We ran PBE+D3(BJ) on a 2D form of SbSe₄V [P2/m] (layer count 1) (remark: doubtful: the cell's symmetry or starting geometry may have kept it from a lower structure) and found that its electronic DOS in a window of about ±0.2 eV centered on the Fermi energy is 0.637 states/eV per atom, its spin polarisation in the vicinity of the Fermi level is 34.70 % and its largest on-site spin moment is 0.989 μ_B.